Ge50Te12Se38 glass (at.%); r2SCAN with HSE06's shift (remark: a learned potential made the glass); index of refraction at 1550 nm: 3.997
Ge36As34Te30 glass (at.%); r2SCAN with HSE06's shift (remark: a learned potential made the glass); index of refraction at 1550 nm: 4.532
Ge39Te21Se40 glass (at.%); r2SCAN with HSE06's shift (remark: a learned potential made the glass); index of refraction at 1550 nm: 3.200
Ge35Te49Se16 glass (at.%); r2SCAN with HSE06's shift (remark: a learned potential made the glass); index of refraction at 1550 nm: 3.856
amorphous Ag8Sb5Te87; r2SCAN with HSE06's shift (remark: a learned potential made the glass); index of refraction at 1550 nm: 5.359
Sb50S25Se25 glass; r2SCAN with HSE06's shift (remark: a learned potential made the glass); index of refraction at 1550 nm: 3.663
Ge44As24Se32 glass (at.%); r2SCAN with HSE06's shift (remark: a learned potential made the glass); index of refraction at 1550 nm: 3.856
Ge20P14Te59S7 glass (at.%); r2SCAN with HSE06's shift (remark: a learned potential made the glass); index of refraction at 1550 nm: 4.227
amorphous Ge34Te45Se21; r2SCAN with HSE06's shift (remark: a learned potential made the glass); index of refraction at 1550 nm: 3.925